DFT results

a (010)-oriented monoclinic InGa2AsSb2 surface in Cm, no. 8 (t_film = 6.5 Å) was studied in PET-OMat-S (machine-learned potential), where its γ_surf equals 0.42 J/m².
Within r2SCAN, a (100)-oriented orthorhombic Hf2MoZn2 surface in Cmmm, no. 65 (t_film = 5.4 Å) is found to have a γ_surf of 1.88 J/m².
a (001)-oriented tetragonal Co2Ge surface in P4/nmm, no. 129 (t_film = 11.7 Å) was studied in rev-vdW-DF2 (remark: doubtful: it includes the strain energy of another functional's geometry), where its γ_surf equals 1.36 J/m².
Within MACE-MPA-0 (machine-learned potential), a (100)-oriented tetragonal UNi2As2 surface in P4/nmm, no. 129 (t_film = 8.3 Å) is found to have a γ_surf of 0.87 J/m².
The (010) surface of CsRbTlSb in Imm2 (12.4 Å film) was studied in HSE06, where its γ_surf equals 0.16 J/m².
Within r2SCAN, the (101) surface of Y2Ti2O5S2 in I4/mmm (7.4 Å film) is found to have a γ_surf of 1.04 J/m².
Within PBEsol, a (010)-oriented orthorhombic Rh5Si3 surface in Pbam, no. 55 (t_film = 10.1 Å) is found to have a γ_surf of 2.25 J/m².
Within r2SCAN, a (110)-oriented Heusler TiRu2Si surface (t_film = 6.3 Å) is found to have a γ_surf of 2.69 J/m².
Within PBEsol, a (110)-oriented tetragonal MgSc5Ni4 surface in P4/mmm, no. 123 (t_film = 4.5 Å) is found to have a γ_surf of 1.28 J/m².
a (100)-oriented tetragonal CuAl2AsSe2 surface in I-4m2, no. 119 (t_film = 9.9 Å) was studied in SCAN (remark: doubtful: it includes the strain energy of another functional's geometry), where its γ_surf equals 0.68 J/m².
Within PET-OMAD-S (machine-learned potential), a (110)-oriented tetragonal Ca5Ag surface in P4/mmm, no. 123 (t_film = 10.7 Å) is found to have a γ_surf of 0.47 J/m².
Within r2SCAN+rVV10, a (110)-oriented orthorhombic Rb2Ni3S4 surface in Fmmm, no. 69 (t_film = 7.5 Å) (remark: doubtful: it includes the strain energy of another functional's geometry) is found to have a γ_surf of 0.97 J/m².
a (110)-oriented cubic MoAl surface in Fd-3m, no. 227 (t_film = 4.4 Å) was studied in HSE06 (remark: doubtful: it includes the strain energy of another functional's geometry), where its γ_surf equals 2.33 J/m².
a (10-10)-oriented trigonal HgBi2 surface in P-3m1, no. 164 (t_film = 7.8 Å) was studied in r2SCAN, where its γ_surf equals 0.41 J/m².
Within PBEsol, the (10-10) surface of SrAu6Si in R-3m (5.8 Å film) is found to have a γ_surf of 0.80 J/m².
a (10-10)-oriented hexagonal Mg6La2Ge3 surface in P-62m, no. 189 (t_film = 21.3 Å) was studied in LDA+SOC (remark: doubtful: it includes the strain energy of another functional's geometry), where its γ_surf equals 1.03 J/m².